Compound, Space group, System, Theory, Result, experiment
BaPrAlTiO6, "P2_1/m, monoclinic", -, DFT-r2SCAN, ρ 6.37 g/cc; signed distance to the hull of all other phases (positive above) 29 meV per atom, -
NaBeN, "P2_13, cubic", -, DFT-r2SCAN, ρ 2.66 g/cc; cohesive energy Ec 3.75 eV atom⁻¹, -
BaThS3, "Pnma, orthorhombic", -, DFT-r2SCAN, ρ 5.16 g/cc; signed distance to the hull of all other phases (positive above) 28 meV per atom; cohesive energy Ec 5.75 eV atom⁻¹, -
Mg3NiSi4P8, "C2, monoclinic", -, DFT-r2SCAN, ρ 2.55 g/cc; signed distance to the hull of all other phases (positive above) 72 meV per atom; cohesive energy Ec 3.89 eV atom⁻¹, -
KBa23Bi15O60(SO4), R3m, -, DFT-r2SCAN, ρ 6.42 g/cc; signed distance to the hull of all other phases (positive above) 98 meV per atom; cohesive energy Ec 4.50 eV atom⁻¹, -
Sr4La2Bi2Mg3NiTa4O24, "P-1, triclinic", -, DFT-r2SCAN, ρ 7.52 g/cc; cohesive energy Ec 6.20 eV atom⁻¹, -
Ca2CdF6, "P-62m, hexagonal", -, r2SCAN+rVV10, ρ 4.78 g/cc; cohesive energy Ec 4.90 eV atom⁻¹, -
Mg2CdTeSe2, Cmc21, -, r2SCAN+rVV10, ρ 4.29 g/cc; signed distance to the hull of all other phases (positive above) 56 meV per atom; cohesive energy Ec 3.23 eV atom⁻¹, -
Pt4Si7, "Pnma, orthorhombic", -, DFT-r2SCAN, ρ 9.09 g/cc; signed distance to the hull of all other phases (positive above) 61 meV per atom; cohesive energy Ec 5.48 eV atom⁻¹; DOS(EF) 0.29 per eV per atom, -
TlGa3(BO3)4, "P2_1/c, monoclinic", -, r2SCAN+rVV10, ρ 5.85 g/cc; signed distance to the hull of all other phases (positive above) 32 meV per atom; cohesive energy Ec 5.76 eV atom⁻¹, -
AgCuHgSiSe4, I-4, -, DFT-r2SCAN, ρ 6.18 g/cc; signed distance to the hull of all other phases (positive above) 8 meV per atom; cohesive energy Ec 3.08 eV atom⁻¹, -
MgNi3C, Pm-3m, -, DFT-r2SCAN, ρ 6.51 g/cc; signed distance to the hull of all other phases (positive above) 53 meV per atom; cohesive energy Ec 4.77 eV atom⁻¹; DOS(EF) 0.96 per eV per atom, -
YGaSn2, "Pmma, orthorhombic", without spin polarization, DFT-r2SCAN, ρ 6.66 g/cc; cohesive energy Ec 3.64 eV atom⁻¹; DOS(EF) 0.495 per eV per atom, -
CaY2Be2P4ON10, "Pc, monoclinic", -, DFT-r2SCAN, ρ 3.98 g/cc; signed distance to the hull of all other phases (positive above) 39 meV per atom; cohesive energy Ec 5.53 eV atom⁻¹, -
LuMnSi2, C2/m, no spin, DFT-r2SCAN, ρ 7.46 g/cc; cohesive energy Ec 4.67 eV atom⁻¹; DOS(EF) 1.03 per eV per atom, -
YPtAs, "P-6m2, hexagonal", -, DFT-r2SCAN, ρ 9.78 g/cc; signed distance to the hull of all other phases (positive above) 12 meV per atom; cohesive energy Ec 5.59 eV atom⁻¹; DOS(EF) 0.35 per eV per atom, -
Cs7LiPt4Br8Cl16, "P2, monoclinic", -, HSEsol, ρ 4.36 g/cc; signed distance to the hull of all other phases (positive above) 20 meV per atom, -
BaSnF6, R-3, -, DFT-r2SCAN, ρ 5.26 g/cc; signed distance to the hull of all other phases (positive above) -105 meV per atom; cohesive energy Ec 4.69 eV atom⁻¹, -
Sr15AcBiCr15O64, "P-4, tetragonal", -, DFT-r2SCAN, ρ 4.38 g/cc; signed distance to the hull of all other phases (positive above) 28 meV per atom; cohesive energy Ec 5.26 eV atom⁻¹, -
monoclinic Ho2O3, -, -, DFT-r2SCAN, ρ 9.36 g/cc; signed distance to the hull of all other phases (positive above) 31 meV per atom, "Ho2O3 (cubic, Ia-3): density 8.41 g/cm³ (theoretical density)"
CaWO4, "Cmc2_1, orthorhombic", without spin polarization, DFT-r2SCAN, ρ 6.20 g/cc; cohesive energy Ec 6.34 eV atom⁻¹, "CaWO4 (scheelite, I41/a): density 6.115 g/cm³ (single crystal, calculated from unit cell)"
Ta3Co2Ir9Cd4, Cmmm, -, DFT-r2SCAN, ρ 16.91 g/cc; signed distance to the hull of all other phases (positive above) 131 meV per atom; cohesive energy Ec 6.02 eV atom⁻¹; DOS(EF) 0.42 per eV per atom, -
In8Ga7MoF32, "Pm, monoclinic", -, DFT-r2SCAN, ρ 4.56 g/cc; signed distance to the hull of all other phases (positive above) 56 meV per atom; cohesive energy Ec 4.02 eV atom⁻¹, -
MoHg6P13Te, "P-3, trigonal", -, r2SCAN+rVV10, ρ 6.80 g/cc; signed distance to the hull of all other phases (positive above) 251 meV per atom; cohesive energy Ec 2.67 eV atom⁻¹; DOS(EF) 0.28 per eV per atom, -
Li3ThSnAs3, R-3m, -, HSEsol, ρ 5.78 g/cc; signed distance to the hull of all other phases (positive above) 56 meV per atom, -
Mg2Sb4SiI8, P3m1, -, r2SCAN+rVV10, ρ 4.69 g/cc; signed distance to the hull of all other phases (positive above) 40 meV per atom; cohesive energy Ec 2.67 eV atom⁻¹, -
CaNiO2, R-3m, -, r2SCAN+U, ρ 4.88 g/cc; signed distance to the hull of all other phases (positive above) 57 meV per atom, -
SrBiMgSbO6, "R3, rhombohedral", -, r2SCAN+rVV10, ρ 7.06 g/cc; signed distance to the hull of all other phases (positive above) -11 meV per atom; cohesive energy Ec 4.89 eV atom⁻¹, -
Ca2WTeO8, "Pnc2, orthorhombic", -, DFT-r2SCAN, ρ 5.24 g/cc; signed distance to the hull of all other phases (positive above) 14 meV per atom; cohesive energy Ec 5.50 eV atom⁻¹, -
NaPd8Se4Br8, "P-4m2, tetragonal", -, DFT-r2SCAN, ρ 5.54 g/cc; signed distance to the hull of all other phases (positive above) 25 meV per atom; cohesive energy Ec 3.12 eV atom⁻¹; DOS(EF) 0.28 per eV per atom, -
Tl3Hf4Zr2N4, "P6_3/mmc, hexagonal", without spin polarization, DFT-r2SCAN, ρ 12.38 g/cc; cohesive energy Ec 5.92 eV atom⁻¹; DOS(EF) 0.359 per eV per atom, -
Hf12N13, "P-1, triclinic", -, DFT-r2SCAN, ρ 12.94 g/cc; signed distance to the hull of all other phases (positive above) 10 meV per atom; cohesive energy Ec 7.45 eV atom⁻¹; DOS(EF) 0.25 per eV per atom, -